DFT results

molybdenum at a coherent Σ3 (111)[1-10] twin boundary in face-centered cubic rhodium, 1.33 solute atoms per nm² / r2SCAN meta-GGA (remark: this method missed its lab check) / segregation energy from its most stable site in bulk Rh (negative if bound) (most stable site): -0.06 eV
Mn diffusion along the coincidence interface of Rh(111) with Al-terminated α-Al2O3(0001), matched at 3:1 surface cells, rotated by 30°, Al2O3 strained by -2.2% and -2.2% / GGA-PBEsol (remark: the same calculation in r2SCAN missed its lab check; an idealized interface; the cell's two interfaces act on each other across the thin layer) / segregation energy from its most stable site in bulk Rh (negative if bound): -0.20 eV